According to PBE0@PBE, TaNbO$_{5}$ (I4mm) has a theoretical smallest direct gap of 3.810 eV.

At the DFT-PBE level, Ni6GeSi (P4/mmm) (-2% uniaxial strain along [001]) shows a theoretical band gap of 0.00 eV.

At the DFT-PBEsol level, IrO$_{2}$ (P4$_{2}$/mnm) ((110)-plane biaxial strain: -1%) shows a density of states within about 0.2 eV of the Fermi level of 0.473 states/eV per atom, an energy relative to the unstrained cell of 5.368 meV/atom and a mean in-plane stress, positive in tension of -7.829 GPa.

According to optB88-vdW, RuNi$_{3}$Si$_{4}$ (R3) has a theoretical band gap of 0.00 eV.